r2SCAN predicts that IrBiP (P21/c) has an avg. distance from Bi to its 4 NNs of 2.756 Å.